(100) slab in vacuum with 8 cation layers cleaved from bulk rock-salt MgO (space group Fm-3m), (2×2) cell, 2 H2O(ads)/35 Å² on each side | PBEsol on r²SCAN+rVV10 geometries (remark: not checked against measurements; sensitive to the arrangement of H) | vacuum-level difference ΔE_vac between the two sides (absolute value) 0.01 eV
H2* + F* → HF* + H* on tetragonal WSi2 (112), Si-terminated surface | RPBE//rev-vdW-DF2 (remark: not checked against measurements) | ΔE of reaction with adsorbates at infinite separation 0.96 eV
Si (Fd-3m), ordered alloy with As on 1 of 16 Si sites, neutral Si15As cell of symmetry F-43m, in tension along [111], other stresses relaxed | r²SCAN | strain energy at 15% tensile strain 187.8 meV per atom | strain energy at 17.5% tensile strain 240.5 meV per atom | strain energy at 20% tensile strain 293.7 meV per atom | strain energy at 22.5% tensile strain 344.5 meV per atom
an O vacancy in amorphous In-Ga-Zn oxide (In:Ga:Zn = 4:1:1), mean over 6 sites with 4 In around the O site | HSE06 (remark: a learned potential made the glass; probably too shallow; leaves out levels buried in the valence band; some of its traps are shallow in r2SCAN, and may ionise in a larger cell) | filled KS defect level vs. CBM, q = 0 -1.00 eV
baddeleyite-type HfO2, pair made of Ba at the Hf position and N at the O position (Ba_Hf–N_O), charge -1, at a 3-fold site of O, C1 symmetry, local vibrational mode: the only one, mainly a stretch of O-N | HSE06 at r²SCAN's lattice (remark: its lab check passed, but had no case like this) | harmonic vibrational wavenumber 946 cm⁻¹
wurtzite ZnO (P63mc), N on O's site, charge -1, no free-carrier scattering, 1e20 defects/cm³ | r²SCAN + T-matrix and Boltzmann transport (remark: this method missed its lab check on dopants that give free carriers) | average inverse relaxation time for phonon-defect scattering at 1.5 THz (mass term only) 0.00073 ns⁻¹ | average inverse relaxation time for phonon-defect scattering at 2 THz (mass term only) 0.0022 ns⁻¹ | average inverse relaxation time for phonon-defect scattering at 3 THz (mass term only) 0.018 ns⁻¹ | average inverse relaxation time for phonon-defect scattering at 4 THz (mass term only) 0.016 ns⁻¹
SiCl4 on the bare (001) surface of anatase TiO2, 0.78 intact molecules per nm² | r²SCAN+rVV10 (remark: not checked against measurements; the real surface's reconstruction is left out; at best metastable, as a reacted form is lower in r2SCAN+rVV10) | ΔE_ads (negative means binding) -1.97 eV
AlH2(CH3) adsorbed on Al/Sc-terminated Al3Sc(111) | rev-vdW-DF2 (remark: some starts fell apart, so it may be short-lived) | ΔZPE of adsorption 0.04 eV | q_ads (Bader) -0.84 e | work function change upon adsorption at one adsorbate per 1.16 nm² -0.19 eV | largest harmonic frequency of the adsorbed species 3026 cm⁻¹
HfSi2(001) surface (Cmcm, no. 63), C49 structure, axes c < a < b, 18.2 Å slab, relaxed in the 1×1 cell, cut between atomic planes 1.82 Å apart, with Hf and Si outermost on both sides, for the Si atom 1.88 Å below the outermost atom | r²SCAN | outward relaxation relative to the bulk-terminated position 0.09 Å | in-plane displacement from the bulk position 0.01 Å | q_Bader -0.56 e | minimum Si-Si distance 2.483 Å
gaseous SbH(NHMe)2⁻, doublet, anion of: hydridobis(methylamido)antimony | ωB97X-D3(BJ) (remark: the ion is at best metastable) | centre-to-ligand Sb–H distance 1.722 Å | centre-to-ligand Sb–N distance 2.207 Å | ∠H–Sb–N 82 degrees | N-Sb-N bond angle 148 degrees
gaseous SnMe3(OMe), name: methoxotrimethyltin | PBE0-D3(BJ)//ωB97X-D3(BJ) (remark: not checked against measurements) | vertical ionization energy 8.84 eV | adiabatic ionization potential 8.38 eV
low-density amorphous InGaZnO4 (5.53 g/cm³), O atom (bonded to 1 In, 1 Ga and 2 Zn; 3.02 Å from the defect) at interstitial H (charge -1; as H on metal; nearest metals Zn at 1.8 Å, In at 1.9 Å, Zn at 2.5 Å, Ga at 2.8 Å and In at 3.1 Å) | r²SCAN (remark: not checked against measurements; a learned potential made the glass; usually not the lowest form at this charge; without the cell's charged background, about 0.2 eV higher per unit of positive charge; with the core hole its sign may differ) | initial-state contribution to the O 1s binding energy shift from the average over O atoms in the defect-free film 0.25 eV | O 1s binding energy shift in the initial-state approximation, relative to the same atom without the defect -0.24 eV